Relaxed structures from a DFT study of Mg on Hf's site next to Sc on Hf's site in HfO2 (P21/c)

They can include metastable forms and reference structures, such as a clean host or a free molecule. Learned potentials proposed many of the starting structures, and made any amorphous part.

A periodic cell (Hf46MgO96Sc, net moment 1 μB), relaxed in HSE06:
144
Lattice="-4.2463 10.3485 -5.2284 4.2463 10.3485 5.2284 11.134 -5.1742 -5.2284" pbc="T T T"
Hf 7.696 7.606 -9.05
O 6.373 6.454 -7.964
O 6.612 3.846 -7.773
O 6.735 9.07 -7.735
O 3.451 6.849 -7.059
O 8.506 1.711 -7.039
Hf -0.001 7.993 -6.752
Hf 5.09 2.795 -6.75
Hf 5.191 7.91 -6.709
Hf 7.315 0.198 -6.322
Mg 7.158 5.12 -6.346
Hf 2.226 5.396 -6.316
Hf 7.333 10.55 -6.309
Hf 2.236 10.554 -6.324
O 9.041 -0.88 -6.026
O 3.9 4.274 -6.009
O 9.049 4.346 -5.975
O 8.435 6.975 -6.043
O 3.921 9.425 -6.023
O -1.209 9.472 -5.995
O 9.09 9.465 -6.025
O 10.89 -3.829 -5.379
O 5.753 1.298 -5.35
O 5.767 11.695 -5.353
O 10.898 1.346 -5.344
O 0.639 6.508 -5.35
O 5.783 6.469 -5.279
O 10.981 6.515 -5.349
O 0.646 11.671 -5.342
O 10.904 11.696 -5.33
O 6.197 3.792 -5.097
O 1.111 9.023 -5.108
O 6.229 9.054 -5.139
O 8.413 6.536 -4.807
O 2.972 11.243 -4.453
O 8.085 0.906 -4.442
O 2.948 6.066 -4.433
O -2.197 11.244 -4.364
O 8.088 11.236 -4.448
Hf 9.909 4.902 -4.174
Hf 4.669 10.121 -4.153
Hf 9.762 -0.198 -4.138
Hf 4.699 4.999 -4.149
Hf -0.466 10.147 -4.13
Hf 9.774 10.121 -4.123
Hf 9.817 15.296 -4.112
Hf 12.046 2.341 -3.684
Hf 6.876 2.385 -3.711
Hf 12.049 7.535 -3.691
Hf 1.765 7.552 -3.699
Sc 6.78 7.636 -3.661
Hf 1.792 12.717 -3.721
Hf 6.888 12.719 -3.709
Hf 11.998 12.733 -3.681
O 8.651 -1.717 -3.396
O 3.477 3.488 -3.379
O 8.57 3.588 -3.396
O -1.661 8.657 -3.393
O 3.465 8.654 -3.391
O 8.587 8.669 -3.396
O 3.469 13.847 -3.396
O 8.564 13.841 -3.405
O -1.685 13.704 -3.27
O 10.473 6.396 -2.76
O 10.45 1.246 -2.728
O 5.331 1.257 -2.734
O 0.197 6.442 -2.732
O 5.272 6.429 -2.665
O 0.186 11.635 -2.716
O 5.314 11.612 -2.739
O 10.444 11.565 -2.722
O 5.348 16.795 -2.732
O 5.814 -1.258 -2.499
O 0.677 3.93 -2.503
O 5.806 3.917 -2.487
O 10.948 3.889 -2.508
O 0.659 9.113 -2.492
O 5.773 9.102 -2.494
O 10.928 9.052 -2.499
O 0.696 14.288 -2.486
O 5.795 14.272 -2.504
O 7.718 6.719 -1.993
O 2.522 1.694 -1.81
O 7.665 1.696 -1.844
O 12.78 1.693 -1.816
O 2.505 6.883 -1.799
O 12.783 6.869 -1.83
O 7.642 12.02 -1.843
O 2.523 12.06 -1.833
O 2.541 17.23 -1.829
Hf -0.906 2.813 -1.559
Hf 9.321 7.941 -1.573
Hf 4.228 2.803 -1.527
Hf 9.348 2.817 -1.526
Hf -0.952 8.018 -1.518
Hf 4.235 7.954 -1.521
Hf -0.736 13.207 -1.464
Hf 4.243 13.16 -1.527
Hf 1.332 0.209 -1.083
Hf 1.319 5.408 -1.099
Hf 6.457 5.398 -1.106
Hf 11.598 5.382 -1.078
Hf 1.381 10.558 -1.099
Hf 6.453 10.557 -1.093
Hf 1.362 15.782 -1.063
O 8.141 4.251 -0.754
O 13.304 4.283 -0.777
O 8.135 9.394 -0.776
O 3.059 9.465 -0.787
O 3.046 14.645 -0.789
O 2.999 4.243 -0.731
O 4.865 6.474 -0.076
O 10.031 6.494 -0.13
O 4.894 11.671 -0.123
O 5.34 3.838 0.132
O 0.206 3.857 0.084
O 10.486 3.855 0.105
O 0.271 9.016 0.133
O 5.367 8.997 0.12
O 10.493 9.011 0.117
O 0.27 14.206 0.124
O 5.363 14.189 0.113
O 0.242 19.384 0.114
O 7.241 6.118 0.741
O 2.061 6.001 0.823
O 12.363 6.07 0.786
O 2.108 11.22 0.802
O 7.218 11.237 0.778
O 2.092 16.423 0.8
Hf 3.772 4.929 1.11
Hf 8.923 4.971 1.081
Hf 3.809 10.128 1.093
Hf 8.922 10.119 1.08
Hf 3.806 15.323 1.083
Hf 6.018 7.543 1.531
Hf 11.176 7.549 1.529
Hf 6.04 12.725 1.525
O 2.618 8.624 1.818
O 2.608 13.825 1.812
O 7.717 8.668 1.851
O 4.452 6.424 2.513
O 4.46 11.609 2.49
O 4.926 9.094 2.74
Hf 3.353 7.975 3.71

A periodic cell (Hf46MgO96Sc, charge -1), relaxed in HSE06:
144
Lattice="-4.2463 10.3485 -5.2284 4.2463 10.3485 5.2284 11.134 -5.1742 -5.2284" pbc="T T T"
Sc 7.693 7.593 -9.041
O 6.267 6.471 -7.977
O 6.647 3.865 -7.77
O 6.684 9.124 -7.731
O 8.529 1.679 -7.065
O 3.433 6.862 -7.058
Hf 5.119 2.822 -6.757
Hf 5.201 7.909 -6.767
Hf -0.014 7.989 -6.752
Mg 7.267 5.18 -6.356
Hf 7.331 0.211 -6.316
Hf 2.22 5.402 -6.317
Hf 2.235 10.552 -6.32
Hf 7.332 10.577 -6.333
O 8.451 6.849 -6.176
O 9.023 -0.898 -6.012
O 9.068 4.243 -5.976
O 3.902 4.282 -6.007
O 3.936 9.444 -6.025
O -1.207 9.463 -6.007
O 9.078 9.525 -6.018
O 10.866 -3.855 -5.396
O 5.759 1.308 -5.351
O 0.638 6.507 -5.351
O 5.763 11.695 -5.357
O 10.906 1.345 -5.347
O 5.772 6.514 -5.253
O 10.987 6.5 -5.338
O 0.647 11.675 -5.338
O 10.901 11.695 -5.335
O 6.204 3.813 -5.098
O 1.118 9.02 -5.112
O 6.258 9.051 -5.129
O 8.38 6.432 -4.782
O 8.098 0.919 -4.448
O 2.952 6.065 -4.435
O -2.198 11.218 -4.383
O 2.967 11.244 -4.446
O 8.087 11.264 -4.449
Hf 9.856 4.922 -4.206
Hf 4.689 4.976 -4.158
Hf 4.661 10.134 -4.165
Hf 9.792 -0.218 -4.136
Hf -0.488 10.152 -4.133
Hf 9.78 10.154 -4.128
Hf 9.839 15.34 -4.105
Hf 6.885 2.383 -3.715
Hf 12.041 2.364 -3.697
Hf 12.048 7.531 -3.695
Hf 1.765 7.552 -3.699
Hf 6.846 7.592 -3.732
Hf 1.765 12.718 -3.695
Hf 6.904 12.732 -3.703
Hf 12.008 12.738 -3.689
O 8.613 -1.698 -3.401
O 3.476 3.487 -3.383
O 8.549 3.595 -3.377
O -1.638 8.629 -3.409
O 3.482 8.651 -3.395
O 8.564 8.717 -3.377
O 3.462 13.847 -3.392
O 8.574 13.861 -3.394
O -1.681 13.721 -3.268
O 10.469 6.421 -2.755
O 5.332 1.258 -2.734
O 10.445 1.282 -2.742
O 0.216 6.419 -2.738
O 5.324 6.443 -2.698
O 0.184 11.612 -2.705
O 5.328 11.6 -2.739
O 10.447 11.588 -2.723
O 5.339 16.788 -2.733
O 5.802 -1.257 -2.498
O 0.684 3.913 -2.507
O 5.791 3.923 -2.48
O 10.934 3.908 -2.511
O 0.677 9.094 -2.491
O 5.815 9.071 -2.518
O 10.919 9.071 -2.495
O 0.678 14.255 -2.465
O 5.792 14.271 -2.5
O 7.729 6.725 -2.017
O 2.532 1.691 -1.823
O 7.659 1.701 -1.841
O 12.773 1.718 -1.824
O 2.522 6.87 -1.804
O 12.778 6.871 -1.829
O 2.537 12.041 -1.837
O 7.657 12.032 -1.836
O 2.533 17.208 -1.837
Hf 9.359 7.955 -1.56
Hf -0.894 2.807 -1.53
Hf 4.227 2.798 -1.521
Hf 9.349 2.823 -1.535
Hf -0.921 7.99 -1.525
Hf 4.229 7.958 -1.518
Hf 4.239 13.155 -1.529
Hf -0.869 13.172 -1.437
Hf 1.33 0.226 -1.059
Hf 1.319 5.381 -1.086
Hf 6.45 5.387 -1.088
Hf 11.599 5.384 -1.086
Hf 1.365 10.557 -1.097
Hf 6.47 10.562 -1.097
Hf 1.339 15.752 -1.075
O 8.135 4.256 -0.75
O 13.297 4.285 -0.784
O 8.137 9.391 -0.771
O 3.065 9.462 -0.791
O 3.036 14.627 -0.786
O 3.009 4.242 -0.732
O 4.878 6.485 -0.098
O 10.016 6.498 -0.132
O 4.905 11.672 -0.129
O 5.343 3.844 0.143
O 0.198 3.867 0.073
O 10.479 3.856 0.108
O 0.282 9.028 0.132
O 5.373 9.005 0.11
O 10.485 9.01 0.115
O 0.227 14.192 0.131
O 5.36 14.189 0.111
O 0.241 19.376 0.109
O 7.245 6.123 0.735
O 2.063 6.014 0.824
O 12.341 6.066 0.786
O 2.125 11.235 0.794
O 7.222 11.237 0.772
O 2.084 16.408 0.787
Hf 3.738 4.888 1.144
Hf 8.919 4.966 1.084
Hf 3.815 10.132 1.091
Hf 8.92 10.119 1.084
Hf 3.795 15.312 1.085
Hf 6.006 7.538 1.53
Hf 11.167 7.546 1.528
Hf 6.033 12.723 1.525
O 2.623 8.636 1.815
O 7.713 8.661 1.845
O 2.603 13.83 1.826
O 4.445 6.411 2.506
O 4.466 11.61 2.483
O 4.928 9.091 2.736
Hf 3.352 7.989 3.711

A periodic cell (Hf46MgO96Sc, charge -3), relaxed in HSE06:
144
Lattice="-4.2463 10.3485 -5.2284 4.2463 10.3485 5.2284 11.134 -5.1742 -5.2284" pbc="T T T"
Hf 7.77 7.507 -8.89
O 6.108 6.529 -8.059
O 6.637 3.954 -7.753
O 6.681 9.117 -7.726
O 8.503 6.899 -7.062
O 8.539 1.688 -7.033
O 3.381 6.891 -7.04
Hf 5.174 2.843 -6.776
Hf 5.158 7.917 -6.752
Hf -0.016 7.975 -6.758
Hf 7.344 0.238 -6.338
Mg 7.409 5.325 -6.27
Hf 2.216 5.388 -6.307
Hf 2.228 10.555 -6.308
Hf 7.341 10.566 -6.316
O 9.051 -0.895 -6.02
O 3.909 4.294 -6.029
O 9.107 4.272 -5.998
O -1.186 9.474 -6.038
O 3.934 9.456 -6.018
O 9.052 9.485 -6.025
O 10.908 -3.849 -5.372
O 10.855 11.661 -5.371
O 5.769 1.307 -5.344
O 10.901 1.332 -5.338
O 0.634 6.508 -5.349
O 5.719 6.519 -5.31
O 10.909 6.505 -5.341
O 0.656 11.688 -5.348
O 5.763 11.677 -5.346
O 6.207 3.79 -5.092
O 1.121 9.011 -5.112
O 6.265 9.023 -5.118
O 8.084 0.881 -4.433
O 2.948 6.043 -4.428
O 8.103 6.064 -4.374
O -2.158 11.225 -4.449
O 2.959 11.218 -4.42
O 8.08 11.234 -4.429
Hf 4.717 4.974 -4.184
Hf 9.756 4.957 -4.175
Hf 4.682 10.119 -4.151
Hf 9.795 -0.223 -4.136
Hf -0.464 10.114 -4.133
Hf 9.822 10.164 -4.133
Hf 9.834 15.304 -4.111
Hf 6.889 2.372 -3.716
Hf 12.025 2.383 -3.702
Hf 1.771 7.535 -3.695
Hf 6.919 7.513 -3.739
Hf 12.02 7.542 -3.704
Hf 1.76 12.719 -3.694
Hf 6.909 12.722 -3.691
Sc 12.028 12.766 -3.667
O 8.583 -1.678 -3.401
O 3.491 3.473 -3.41
O 8.606 3.451 -3.397
O -1.598 8.635 -3.413
O 3.492 8.63 -3.411
O 8.623 8.657 -3.409
O -1.644 13.825 -3.418
O 3.483 13.808 -3.419
O 8.575 13.843 -3.409
O 5.327 1.257 -2.733
O 10.449 1.266 -2.731
O 0.227 6.406 -2.734
O 5.336 6.429 -2.715
O 10.466 6.44 -2.724
O 0.201 11.593 -2.73
O 5.322 11.609 -2.735
O 10.425 11.594 -2.705
O 5.321 16.78 -2.734
O 5.795 -1.25 -2.497
O 0.681 3.905 -2.486
O 5.81 3.922 -2.49
O 10.924 3.916 -2.494
O 0.71 9.088 -2.496
O 5.801 9.106 -2.502
O 10.949 9.088 -2.497
O 0.671 14.261 -2.499
O 5.787 14.273 -2.497
O 2.525 1.71 -1.823
O 7.642 1.704 -1.806
O 12.765 1.718 -1.816
O 2.529 6.88 -1.81
O 7.635 6.903 -1.796
O 12.785 6.869 -1.822
O 2.518 12.052 -1.819
O 7.644 12.068 -1.817
O 2.517 17.23 -1.823
Hf -0.887 2.801 -1.519
Hf 4.232 2.809 -1.535
Hf 9.358 2.802 -1.531
Hf -0.93 7.997 -1.53
Hf 4.247 7.978 -1.535
Hf 9.362 7.978 -1.539
Hf -0.963 13.121 -1.533
Hf 4.227 13.151 -1.528
Hf 1.326 0.203 -1.086
Hf 1.326 5.39 -1.08
Hf 6.459 5.397 -1.092
Hf 11.59 5.388 -1.085
Hf 1.324 10.552 -1.082
Hf 6.473 10.578 -1.1
Hf 1.311 15.747 -1.059
O 3.049 4.298 -0.792
O 8.17 4.299 -0.799
O 13.28 4.281 -0.79
O 3.063 9.476 -0.803
O 8.175 9.475 -0.799
O 3.04 14.636 -0.808
O 4.891 6.509 -0.113
O 9.999 6.496 -0.12
O 4.896 11.681 -0.123
O 0.233 3.844 0.122
O 5.364 3.849 0.119
O 10.477 3.839 0.118
O 0.295 9.021 0.126
O 5.372 9.015 0.11
O 10.482 9.003 0.113
O 0.232 14.189 0.128
O 5.352 14.192 0.116
O 0.231 19.387 0.074
O 7.201 6.045 0.801
O 2.084 6.061 0.8
O 12.315 6.053 0.79
O 2.096 11.235 0.792
O 7.205 11.225 0.798
O 2.067 16.384 0.786
Hf 3.792 4.953 1.1
Hf 8.92 4.959 1.086
Hf 3.8 10.13 1.082
Hf 8.929 10.135 1.078
Hf 3.754 15.324 1.082
Hf 6.018 7.543 1.528
Hf 11.158 7.544 1.527
Hf 6.03 12.733 1.528
O 2.617 8.646 1.821
O 7.736 8.635 1.808
O 2.613 13.803 1.82
O 4.449 6.434 2.494
O 4.459 11.597 2.487
O 4.935 9.086 2.714
Hf 3.359 7.982 3.725

A periodic cell (Hf46MgO96Sc, net moment 1 μB), relaxed in DD-r2SCAN (22% exact exchange):
144
Lattice="-4.2408 10.328 -5.2028 4.2408 10.328 5.2028 11.0645 -5.164 -5.2028" pbc="T T T"
Hf 7.631 7.591 -9.005
O 6.313 6.439 -7.917
O 6.562 3.841 -7.738
O 6.684 9.053 -7.701
O 8.429 1.725 -6.989
O 3.399 6.853 -7.01
Hf 5.048 2.787 -6.716
Hf 5.145 7.891 -6.677
Hf -0.022 7.973 -6.718
Hf 7.258 0.195 -6.292
Mg 7.106 5.112 -6.321
Hf 2.193 5.382 -6.286
Hf 2.203 10.53 -6.294
Hf 7.276 10.526 -6.279
O 8.991 -0.859 -6.014
O 3.874 4.281 -5.997
O 8.993 4.352 -5.962
O 8.364 6.971 -6.014
O 3.894 9.423 -6.01
O -1.211 9.47 -5.981
O 9.035 9.458 -6.009
O 10.812 -3.822 -5.347
O 5.702 1.297 -5.32
O 10.82 1.345 -5.314
O 0.612 6.497 -5.318
O 5.736 6.456 -5.253
O 10.903 6.503 -5.32
O 0.619 11.649 -5.312
O 5.715 11.673 -5.322
O 10.825 11.673 -5.3
O 6.158 3.785 -5.077
O 1.095 9.003 -5.088
O 6.187 9.034 -5.117
O 8.349 6.517 -4.787
O 8.02 0.888 -4.405
O 2.907 6.036 -4.395
O 2.929 11.203 -4.415
O 8.021 11.197 -4.412
O -2.211 11.207 -4.33
Hf 9.847 4.896 -4.157
Hf 9.704 -0.196 -4.118
Hf 4.663 4.989 -4.129
Hf -0.476 10.13 -4.11
Hf 4.635 10.104 -4.131
Hf 9.714 10.104 -4.103
Hf 9.758 15.269 -4.091
Hf 11.972 2.34 -3.668
Hf 6.828 2.382 -3.694
Hf 1.742 7.54 -3.681
Hf 11.975 7.523 -3.674
Hf 1.769 12.695 -3.703
Hf 6.84 12.696 -3.691
Hf 11.925 12.71 -3.664
Sc 6.735 7.621 -3.647
O 8.611 -1.733 -3.398
O 3.46 3.463 -3.379
O 8.522 3.572 -3.39
O -1.651 8.621 -3.393
O 3.449 8.618 -3.39
O 8.545 8.637 -3.393
O 3.452 13.803 -3.392
O 8.524 13.794 -3.406
O -1.681 13.667 -3.266
O 10.382 1.242 -2.711
O 5.288 1.252 -2.716
O 0.178 6.428 -2.713
O 10.405 6.382 -2.745
O 10.376 11.541 -2.704
O 0.171 11.609 -2.7
O 5.271 11.587 -2.721
O 5.305 16.76 -2.714
O 5.231 6.412 -2.65
O 5.783 -1.254 -2.492
O 0.671 3.923 -2.495
O 5.773 3.909 -2.479
O 10.89 3.883 -2.501
O 10.872 9.037 -2.491
O 0.653 9.096 -2.485
O 5.74 9.086 -2.484
O 5.764 14.245 -2.496
O 0.688 14.258 -2.479
O 7.667 6.711 -1.974
O 2.488 1.709 -1.786
O 7.608 1.708 -1.821
O 12.697 1.708 -1.793
O 2.471 6.888 -1.773
O 12.698 6.875 -1.804
O 7.586 12.012 -1.818
O 2.489 12.055 -1.805
O 2.506 17.213 -1.802
Hf -0.907 2.803 -1.55
Hf 9.272 7.922 -1.565
Hf 4.202 2.793 -1.519
Hf 9.297 2.808 -1.518
Hf 4.208 7.935 -1.512
Hf -0.952 7.998 -1.512
Hf 4.217 13.131 -1.518
Hf -0.74 13.177 -1.459
Hf 1.318 0.205 -1.079
Hf 1.305 5.393 -1.093
Hf 6.417 5.382 -1.099
Hf 11.535 5.368 -1.074
Hf 1.367 10.534 -1.096
Hf 6.414 10.533 -1.087
Hf 1.347 15.746 -1.058
O 8.106 4.254 -0.76
O 13.249 4.293 -0.792
O 8.1 9.388 -0.785
O 3.054 9.466 -0.8
O 3.04 14.634 -0.8
O 2.991 4.251 -0.742
O 4.832 6.463 -0.071
O 9.974 6.483 -0.126
O 4.86 11.649 -0.116
O 0.209 3.846 0.078
O 5.318 3.828 0.128
O 10.439 3.845 0.1
O 0.271 8.997 0.125
O 5.344 8.977 0.116
O 10.446 8.991 0.111
O 0.272 14.176 0.118
O 5.341 14.159 0.108
O 0.245 19.342 0.109
O 2.035 5.97 0.836
O 12.289 6.038 0.798
O 7.194 6.09 0.753
O 2.081 11.176 0.816
O 7.17 11.197 0.791
O 2.067 16.369 0.813
Hf 3.755 4.923 1.106
Hf 8.882 4.963 1.077
Hf 3.792 10.111 1.088
Hf 8.88 10.101 1.076
Hf 3.789 15.296 1.079
Hf 5.988 7.531 1.524
Hf 11.122 7.537 1.52
Hf 6.01 12.703 1.517
O 2.622 8.586 1.791
O 7.693 8.633 1.829
O 2.613 13.777 1.786
O 4.428 6.408 2.505
O 4.436 11.583 2.483
O 4.913 9.077 2.722
Hf 3.346 7.955 3.693

A periodic cell (Hf46MgO96Sc, charge -1), relaxed in DD-r2SCAN (22% exact exchange):
144
Lattice="-4.2408 10.328 -5.2028 4.2408 10.328 5.2028 11.0645 -5.164 -5.2028" pbc="T T T"
Sc 7.627 7.579 -8.991
O 6.208 6.453 -7.926
O 6.597 3.861 -7.732
O 6.634 9.106 -7.695
O 8.452 1.697 -7.012
O 3.38 6.868 -7.006
Hf 5.077 2.816 -6.721
Hf 5.154 7.893 -6.73
Hf -0.034 7.971 -6.715
Hf 7.274 0.21 -6.284
Mg 7.214 5.177 -6.326
Hf 2.187 5.39 -6.284
Hf 2.202 10.53 -6.287
Hf 7.276 10.554 -6.3
O 8.373 6.859 -6.13
O 8.973 -0.875 -5.999
O 3.875 4.291 -5.992
O 9.017 4.259 -5.968
O 3.909 9.443 -6.008
O -1.207 9.465 -5.992
O 9.027 9.524 -6.003
O 10.789 -3.845 -5.361
O 5.707 1.309 -5.317
O 10.828 1.346 -5.314
O 0.611 6.497 -5.317
O 10.909 6.491 -5.307
O 0.62 11.656 -5.305
O 5.711 11.675 -5.323
O 10.823 11.675 -5.302
O 5.717 6.505 -5.224
O 6.166 3.808 -5.075
O 1.102 9.002 -5.09
O 6.215 9.034 -5.104
O 8.306 6.4 -4.748
O 8.032 0.903 -4.41
O 2.91 6.037 -4.395
O 2.925 11.206 -4.406
O 8.02 11.223 -4.41
O -2.212 11.18 -4.345
Hf 9.795 4.916 -4.186
Hf 9.733 -0.213 -4.114
Hf 4.653 4.969 -4.136
Hf -0.498 10.137 -4.11
Hf 4.627 10.118 -4.14
Hf 9.721 10.138 -4.106
Hf 9.779 15.313 -4.082
Hf 6.836 2.383 -3.695
Hf 11.968 2.364 -3.678
Hf 1.743 7.541 -3.68
Hf 11.974 7.521 -3.675
Hf 6.8 7.579 -3.714
Hf 1.743 12.697 -3.674
Hf 6.856 12.711 -3.683
Hf 11.936 12.717 -3.67
O 8.572 -1.711 -3.4
O 3.459 3.463 -3.38
O 8.504 3.578 -3.372
O -1.625 8.592 -3.411
O 3.465 8.617 -3.391
O 8.523 8.683 -3.376
O 3.446 13.804 -3.387
O 8.534 13.816 -3.392
O -1.676 13.683 -3.261
O 5.289 1.255 -2.714
O 10.378 1.278 -2.723
O 0.198 6.406 -2.717
O 5.283 6.429 -2.679
O 10.401 6.406 -2.737
O 0.168 11.589 -2.685
O 5.285 11.577 -2.718
O 10.38 11.565 -2.703
O 5.296 16.755 -2.713
O 5.771 -1.251 -2.489
O 0.678 3.909 -2.497
O 5.759 3.918 -2.47
O 10.877 3.903 -2.503
O 0.671 9.08 -2.483
O 5.783 9.058 -2.505
O 10.863 9.056 -2.486
O 0.671 14.23 -2.455
O 5.762 14.246 -2.49
O 7.675 6.723 -1.992
O 2.498 1.707 -1.797
O 7.603 1.715 -1.816
O 12.69 1.735 -1.797
O 2.489 6.876 -1.776
O 12.694 6.879 -1.801
O 2.504 12.038 -1.807
O 7.601 12.026 -1.81
O 2.499 17.195 -1.807
Hf 9.309 7.937 -1.551
Hf -0.894 2.799 -1.52
Hf 4.202 2.79 -1.511
Hf 9.299 2.815 -1.524
Hf 4.203 7.941 -1.506
Hf -0.921 7.973 -1.517
Hf 4.214 13.128 -1.518
Hf -0.87 13.144 -1.431
Hf 1.316 0.224 -1.053
Hf 1.305 5.369 -1.078
Hf 6.41 5.373 -1.079
Hf 11.536 5.371 -1.08
Hf 1.352 10.535 -1.091
Hf 6.431 10.539 -1.09
Hf 1.325 15.718 -1.066
O 8.102 4.263 -0.756
O 13.241 4.296 -0.796
O 8.103 9.387 -0.78
O 3.06 9.465 -0.802
O 3.031 14.618 -0.796
O 3.002 4.252 -0.741
O 4.843 6.474 -0.089
O 9.959 6.488 -0.125
O 4.871 11.652 -0.12
O 5.322 3.836 0.14
O 10.433 3.847 0.105
O 0.201 3.859 0.07
O 0.284 9.009 0.127
O 5.351 8.985 0.108
O 10.438 8.993 0.111
O 0.231 14.163 0.127
O 5.339 14.161 0.108
O 0.244 19.337 0.107
O 7.197 6.096 0.75
O 2.039 5.986 0.838
O 12.269 6.036 0.801
O 2.099 11.192 0.811
O 7.174 11.199 0.786
O 2.059 16.355 0.804
Hf 3.723 4.885 1.141
Hf 8.879 4.96 1.081
Hf 3.799 10.117 1.089
Hf 8.879 10.103 1.082
Hf 3.779 15.286 1.083
Hf 5.977 7.528 1.526
Hf 11.114 7.535 1.521
Hf 6.004 12.702 1.519
O 2.628 8.599 1.79
O 7.69 8.629 1.825
O 2.609 13.783 1.801
O 4.422 6.397 2.502
O 4.442 11.586 2.479
O 4.916 9.077 2.721
Hf 3.346 7.971 3.696

A periodic cell (Hf46MgO96Sc, charge -3), relaxed in DD-r2SCAN (22% exact exchange):
144
Lattice="-4.2408 10.328 -5.2028 4.2408 10.328 5.2028 11.0645 -5.164 -5.2028" pbc="T T T"
Hf 7.704 7.494 -8.845
O 6.051 6.511 -8.011
O 6.589 3.948 -7.719
O 6.631 9.101 -7.694
O 8.461 1.706 -6.978
O 3.331 6.897 -6.988
O 8.425 6.903 -7.005
Hf 5.131 2.835 -6.742
Hf 5.113 7.901 -6.718
Hf -0.033 7.956 -6.724
Hf 7.287 0.235 -6.306
Hf 2.186 5.375 -6.276
Hf 2.197 10.532 -6.277
Hf 7.285 10.542 -6.285
Mg 7.35 5.313 -6.237
O 9.004 -0.872 -6.008
O 3.885 4.304 -6.016
O 9.059 4.288 -5.986
O -1.183 9.476 -6.027
O 3.911 9.458 -6.005
O 9.005 9.487 -6.014
O 10.833 -3.84 -5.339
O 5.719 1.309 -5.312
O 10.825 1.331 -5.306
O 0.61 6.497 -5.316
O 5.672 6.51 -5.281
O 10.834 6.494 -5.309
O 10.781 11.642 -5.338
O 0.631 11.667 -5.315
O 5.713 11.656 -5.313
O 6.171 3.785 -5.073
O 1.108 8.991 -5.092
O 6.224 9.004 -5.097
O 8.017 0.859 -4.393
O 2.909 6.013 -4.389
O -2.173 11.185 -4.411
O 2.917 11.177 -4.381
O 8.013 11.191 -4.389
O 8.031 6.027 -4.329
Hf 4.685 4.966 -4.163
Hf 9.696 4.951 -4.154
Hf 9.737 -0.218 -4.116
Hf -0.471 10.098 -4.112
Hf 4.648 10.103 -4.129
Hf 9.763 10.146 -4.112
Hf 9.776 15.278 -4.09
Hf 6.844 2.372 -3.698
Hf 11.954 2.382 -3.683
Hf 1.75 7.524 -3.676
Hf 6.871 7.502 -3.72
Hf 11.949 7.531 -3.686
Hf 1.739 12.697 -3.675
Hf 6.863 12.701 -3.673
Sc 11.956 12.744 -3.651
O 8.545 -1.693 -3.402
O 3.478 3.448 -3.41
O 8.571 3.422 -3.398
O -1.585 8.598 -3.414
O 3.479 8.594 -3.411
O 8.584 8.619 -3.41
O -1.631 13.776 -3.418
O 3.471 13.761 -3.419
O 8.538 13.795 -3.411
O 5.287 1.253 -2.714
O 10.384 1.261 -2.712
O 0.211 6.394 -2.713
O 5.295 6.415 -2.697
O 10.4 6.425 -2.706
O 0.185 11.569 -2.71
O 5.282 11.584 -2.715
O 10.359 11.568 -2.687
O 5.281 16.745 -2.715
O 5.766 -1.246 -2.49
O 0.677 3.901 -2.479
O 5.781 3.916 -2.482
O 10.87 3.911 -2.486
O 0.706 9.074 -2.489
O 5.773 9.089 -2.495
O 10.894 9.072 -2.49
O 0.667 14.236 -2.49
O 5.759 14.246 -2.489
O 2.494 1.727 -1.797
O 7.585 1.722 -1.778
O 12.684 1.735 -1.789
O 2.498 6.886 -1.783
O 7.577 6.911 -1.768
O 12.703 6.876 -1.795
O 2.487 12.049 -1.792
O 7.588 12.064 -1.791
O 2.486 17.216 -1.797
Hf -0.885 2.792 -1.511
Hf 4.209 2.801 -1.526
Hf 9.309 2.793 -1.522
Hf -0.929 7.98 -1.522
Hf 4.223 7.959 -1.527
Hf 9.313 7.959 -1.531
Hf -0.961 13.092 -1.523
Hf 4.204 13.123 -1.519
Hf 1.316 0.201 -1.081
Hf 1.314 5.377 -1.074
Hf 6.423 5.383 -1.086
Hf 11.529 5.374 -1.079
Hf 1.314 10.529 -1.077
Hf 6.437 10.554 -1.094
Hf 1.3 15.713 -1.054
O 3.045 4.309 -0.804
O 8.143 4.312 -0.813
O 13.228 4.294 -0.805
O 3.06 9.477 -0.816
O 8.148 9.477 -0.813
O 3.037 14.629 -0.821
O 4.86 6.498 -0.107
O 9.944 6.487 -0.114
O 4.866 11.661 -0.117
O 0.239 3.833 0.118
O 5.344 3.839 0.114
O 10.433 3.83 0.113
O 0.299 9 0.12
O 5.353 8.996 0.105
O 10.439 8.984 0.108
O 0.237 14.158 0.122
O 5.333 14.163 0.111
O 0.236 19.348 0.069
O 2.062 6.028 0.815
O 7.154 6.013 0.816
O 12.245 6.022 0.804
O 2.074 11.193 0.807
O 7.158 11.183 0.812
O 2.045 16.331 0.801
Hf 3.778 4.946 1.096
Hf 8.881 4.953 1.082
Hf 3.786 10.114 1.077
Hf 8.89 10.119 1.074
Hf 3.741 15.297 1.079
Hf 5.991 7.532 1.52
Hf 11.106 7.533 1.52
Hf 6.003 12.712 1.521
O 2.623 8.608 1.794
O 7.718 8.598 1.782
O 2.62 13.755 1.793
O 4.428 6.42 2.487
O 4.438 11.573 2.481
O 4.926 9.071 2.695
Hf 3.355 7.964 3.707
